When the reaction Ru(CH2CHCHCH2)(PhEt)* → Ru(CH2CHCHCH2)* + PhEt* on Ru(0001) precovered with 1.3 PhEt per nm² (1.59 nm² cell, PhEt: ethylbenzene) is calculated with harmonic transition-state theory on rev-vdW-DF2 (remark: this method missed its lab check on clean surfaces' barriers; an earlier saddle may be higher; may be too fast, as any rise to the separated fragments isn't counted), the 200 °C forward rate constant, log10(k/s⁻¹) is 12.5, the 300 °C forward rate constant, log10(k/s⁻¹) is 12.6, the 400 °C forward rate constant, log10(k/s⁻¹) is 12.7 and the base-10 logarithm of the reaction probability per incident gas molecule at 300 °C, if not blocked by the layer is 0.0.
We ran harmonic transition-state theory on r2SCAN+rVV10//rev-vdW-DF2 on the MoOCl₄ + Si → MoOCl₃ + SiCl reaction with all species adsorbed on Mo(321) (remark: the same calculation in rev-vdW-DF2 missed its lab check on barriers; close to its periodic image, so may depend on the cell's size; only an estimate, as no saddle converged; further bonds break past the saddle) and found that its base-10 logarithm of the per-site forward rate constant in s⁻¹ at 200 °C and unit coverages is 9.2, its base-10 logarithm of the per-site forward rate constant in s⁻¹ at 300 °C and unit coverages is 9.8, its base-10 logarithm of the per-site forward rate constant in s⁻¹ at 400 °C and unit coverages is 10.2 and its log10 of the reverse reaction rate per site in s⁻¹ at unit coverages and 300 °C is 6.8.